DFT results

Sn_Ga with added H near the a-SiO2/a-InGaZnO4 interface, z = 0.2 Å into amorphous InGaZnO4, with z = 0 at interface 1 by HISS (remark: one site in one model; not checked against measurements) => detachment energy of hydrogen as a free atom when the Fermi level lies at the valence band edge of amorphous InGaZnO4 5.94 eV, binding energy of H relative to a free H atom (positive if bound), Fermi level at midgap of amorphous InGaZnO4 4.16 eV, binding energy of H relative to a free H atom (positive if bound), Fermi level at the CBM of amorphous InGaZnO4 2.39 eV
clean NiAl(110), surface Al atom (bonded to 6 Ni and 2 Al, and to F of the adsorbate; 0.2 Å above the adsorbate-free surface's top heavy atom; one of 2 alike) beside intact adsorbed TiF4, coverage 1.08 × 10¹⁴ cm⁻² by r2SCAN+rVV10 => shortest Al–Ni bond 2.49 Å, longest Al–Ni bond length 2.68 Å, shortest Al–Al bond length 2.84 Å, largest bond length d(Al–Al) 2.94 Å, interatomic distance of the Al-F bond (substrate to adsorbate) 1.84 Å
amorphous InGaZnO4 of low density (5.53 g/cm³), O atom (bonded to 2 In, 1 Ga and 1 Zn; 3.06 Å from the defect) at an O vacancy (charge +2; the missing O was bonded to 2 In and 1 Ga; nearest metals In at 2.1 Å, In at 2.5 Å, Ga at 2.6 Å, Ga at 3.2 Å and Zn at 3.6 Å) by DFT (r2SCAN) (remark: such values missed their lab check; a learned potential made the glass; includes a lasting rearrangement of the glass) => ¹⁷O quadrupole coupling constant (C_Q) -2.54 MHz, quadrupole asymmetry parameter η 0.80
a-HfO2 with a surface OH coverage of 6.7 per nm², reaction [CH3S]* + HfCp(NMe2)3 → NMe2* + [CH3S]Hf(C5H5)(NMe2)2 (HfCp(NMe2)3 = (cyclopentadienyl)tris(dimethylamido)hafnium) at a full inhibitor layer of methanethiol (bound by MeSH + OH* → CH3S* + H2O; 3.3 per nm²), 1.19 nm² surface unit cell by ωB97M-V//r2SCAN+rVV10 (remark: not checked against measurements; one patch of a glass that a learned potential made) => energy change of reaction from isolated reactants to adsorbed products -1.13 eV, ΔE_rxn (separated reactants → separated products) -0.11 eV